Task: estimate the r²SCAN result for HgZn4Te5 (I-4m2) (+1.2% shear strain between [100] and [001]) (remark: without LO-TO splitting).
Answer: highest optical phonon frequency at Γ 194 cm-1

Task: estimate the HSE06+BSE result for AlBiF6 (No. 148).
Answer: electron–hole binding energy of the lowest direct excitonic state 1.567 eV, energy of the lowest optically active exciton 5.594 eV and n_BSE(589 nm) 1.612

Task: estimate the PBEsol+DMFT result for GaRu3 (No. 225) (fixed Fe3Ga cell).
Answer: highest long-lived on-site d-electron moment in the paramagnetic (PM) phase 0.586 Bohr magnetons, maximum instantaneous local moment of a d shell 1.654 Bohr magnetons and effective mass enhancement 1.597

Q: What does PBEsol give for SnAu (No. 63)?
A: The formation enthalpy is -0.18 eV atom⁻¹.
When SnAu (hexagonal, P63/mmc) is measured, the formation enthalpy is -30.5 kJ/mol (298 K).